{"compound": "Y2O3", "space_group": "C2/m", "system": "at 2 GPa", "method": "optB88-vdW", "remark": "doubtful: it includes the strain energy of another functional's geometry", "enthalpy relative to the R-3c structure [meV/atom]": -10.96}